Calculated properties

| Formula | Space group | System | observed | Functional | Remark | Result |
|---|---|---|---|---|---|---|
| CuAu-ordered CuAlSe2 | P-4m2 | - | CuAlSe2 (chalcopyrite, I-42d): electronic permittivity 6.3 (from refractive index squared) | r2SCAN+rVV10 and r2SCAN | - | frequency of the strongest Raman-active phonon 205 cm-1; percentage of the total Raman spectral area in the strongest line 88; absolute Raman efficiency of the dominant peak 2800 ×10⁻⁹ per cm per sr; summed Raman efficiency ΣS_i (all peaks) 3200 ×10⁻⁹ per cm per sr; average electronic dielectric constant 6.11 |
| Ca4Sb2S | I-42d | conduction electrons | - | r2SCAN + SOC | The undoped crystal's own electrons and holes change the coefficient by 10 μV/K or more up to 10¹⁸ per cm³ at 900 K, and the second set's often at heavier doping and lower temperature too. Those values hang on the gap, and on giving electrons and holes the same relaxation time. r2SCAN usually makes a gap too narrow. HSE06 gives these bands a gap of 1.60 eV | thermopower S with 1e+18 carriers/cm³ at room temperature -575 uV/K; thermopower S with 1e+19 carriers/cm³ at room temperature -380 uV/K; thermopower S with 1e+20 carriers/cm³ at room temperature -212 uV/K; thermopower S with 1e+21 carriers/cm³ at room temperature -110 uV/K |